* triclinic B9Bi2S9 (No. 2), without spin polarization: r2SCAN+rVV10 V/N 17.4 Å³/atom
* hexagonal Ag2HfO3 (No. 185), without spin polarization: r2SCAN V/N 15.2 Å³/atom